First-principles data

formula  space group  theory  minimum optical phonon frequency ω_min at the Γ point (imaginary modes negative) [cm⁻¹]
Cd2 Mg3 Te6 Zn1  No. 156  MACE-MPA-0+D3(BJ) (machine-learned potential)  18.07